Calculated properties

| compound | symmetry | case | method | remark | result | measured |
|---|---|---|---|---|---|---|
| Ni3Pd5Te | I4/mmm, no. 139 | - | a learned potential, on a structure that the potential relaxed and DFT didn't | - | volume after relaxation with a machine-learning interatomic potential instead of DFT 14.49 Å3/atom; formation energy from a machine-learning potential on its own relaxed structure without DFT relaxation -0.112 eV atom⁻¹; energy relative to competing phases from a machine-learning potential, on a geometry optimized with the potential but not with DFT 53 meV per atom | - |
| TiW | Pm-3m | - | DFT-r2SCAN | - | total magnetic moment per atom 0.0 Bohr magnetons per atom | - |
| L21 Co2MnSb | - | - | DFT-r2SCAN | - | mass density 9.18 g/cm³; signed distance to the hull of all other phases (positive above) -9 meV per atom; cohesion energy 3.97 eV atom⁻¹; D(EF) 0.20 per eV per atom | - |
| AlSi2C2N | P6_3mc, no. 186 | - | DFT-r2SCAN | - | bulk elastic modulus 220 GPa | - |
| CoZn2In | Cmmm, no. 65 | - | DFT-r2SCAN | - | total magnetic moment per atom 0.2 Bohr magnetons per atom | - |
| Sc2O2(SeO3) | P2_1/c, no. 14 | - | DFT-HSE06 | - | calculated band gap 5.8 eV | - |
| BaSb2O6 | P-31m, no. 162 | (0001) surface | DFT-r2SCAN | may be polar | E_surf 2.1 J m-2 | - |
| Mn7Ti4O18 | P3, no. 143 | - | r2SCAN+U | - | volume 11 Å3/atom | - |
| Zn3ScN3 | P63/mcm | - | DFT-r2SCAN | - | total magnetic moment per atom 0.0 Bohr magnetons per atom | - |
| Pd2MnIn | Pmma | - | DFT-r2SCAN | - | total magnetic moment per atom 0.0 Bohr magnetons per atom | - |
| LaRhB | Amm2, no. 38 | - | DFT-r2SCAN | - | volume 18 Å3/atom | - |
| ZrWO4 | Imm2, no. 44 | - | DFT-r2SCAN | - | mass density 7.79 g/cm³; signed distance to the hull of all other phases (positive above) 130 meV per atom; cohesion energy 6.96 eV atom⁻¹; D(EF) 0.07 per eV per atom | - |
| Fe6IrO12 | R-3, no. 148 | - | DFT-r2SCAN | - | total magnetic moment per atom 0.0 Bohr magnetons per atom | - |
| YCoO3 | Cc | - | DFT-r2SCAN | - | mass density 5.30 g/cm³; cohesion energy 5.97 eV atom⁻¹ | - |
| HfW2O6 | P21/c | - | DFT-r2SCAN | - | volume 11 Å3/atom | - |
| LiSi3BO8 | P1, no. 1 | - | DFT-HSE06 | - | total magnetic moment per atom 0.0 Bohr magnetons per atom | - |
| In2SiO5 | P2_1/c, no. 14 | - | DFT-r2SCAN | - | mass density 6.05 g/cm³; signed distance to the hull of all other phases (positive above) 62 meV per atom; cohesion energy 5.20 eV atom⁻¹ | - |
| NbNiC | P4/nmm, no. 129 | double counting: fixed, bands: pbesol, kelvin: 600 | PBEsol+DMFT at 600 K with a fixed double counting, paramagnetic | - | DMFT bandgap Eg in the PM phase 0.0 eV; mass renormalisation factor within DMFT 1.38; DMFT Sommerfeld coefficient Cel/T per formula unit 6.4 mJ/(mol K²); largest dynamically screened local magnetic moment along a single axis in the paramagnetic phase (DMFT) 0.14 μ_B; largest single-axis instantaneous local moment from dynamical mean-field theory 1.66 μ_B | - |
| Bi2IrSe5 | C2/m, no. 12 | - | r2SCAN+rVV10 | - | E_form -0.3 eV atom⁻¹ | - |
| Al2SnO5 | Pnna, no. 52 | - | r2SCAN+rVV10 | - | total magnetic moment per atom 0.0 Bohr magnetons per atom | - |
| Be2GeON2 | C2, no. 5 | - | DFT-r2SCAN | - | calculated band gap 4.1 eV | - |
| Y2ZnRuO6 | P2_1/m, no. 11 | - | DFT-r2SCAN | - | mass density 6.33 g/cm³; signed distance to the hull of all other phases (positive above) 50 meV per atom; cohesion energy 5.91 eV atom⁻¹ | - |
| HfNbCu2 | C2, no. 5 | - | DFT-r2SCAN | - | mass density 10.65 g/cm³; signed distance to the hull of all other phases (positive above) 55 meV per atom; cohesion energy 5.23 eV atom⁻¹; D(EF) 0.75 per eV per atom | - |
| BaSO4 | I-4, no. 82 | (112) surface | DFT-r2SCAN | - | E_surf 0.4 J m-2 | - |
| BaLaSbO5 | C2/m, no. 12 | no spin | DFT-r2SCAN | - | volume 16 Å3/atom | - |
| beta-K2SO4-type Ba2SiO4 | - | - | DFT-r2SCAN | - | mass density 5.44 g/cm³; signed distance to the hull of all other phases (positive above) -76 meV per atom; cohesion energy 6.14 eV atom⁻¹ | density = 5.4 g/cm³ |
| Ca3N2 | P6_3/mmc, no. 194 | - | DFT-r2SCAN | - | bulk elastic modulus 72 GPa | - |
| SnIrTeSe6 | P-31c | - | r2SCAN+rVV10 | - | mass density 6.76 g/cm³; signed distance to the hull of all other phases (positive above) 15 meV per atom; cohesion energy 3.59 eV atom⁻¹; D(EF) 0.39 per eV per atom | - |
| Mn3N | P6_322, no. 182 | (10-10) surface | DFT-r2SCAN | - | work function φ 3.4 eV | - |
| Pd7B3 | P6_3mc, no. 186 | - | r2SCAN+DMFT at 600 K with a fixed double counting | - | magnetic-ion character at the poorer band edge in DMFT, set to 0 if gapless or if a wide band determines the gap 0.00 % | - |
| CuCd4O5 | C2/m, no. 12 | - | r2SCAN+U | - | mass density 6.86 g/cm³ | - |
| Ba3SiSe5 | P6_3mc, no. 186 | - | DFT-HSE06 | - | calculated minimum direct band gap 2.20 eV | Ba3SiSe5 (orthorhombic, Pnma): band gap = 2.58 eV |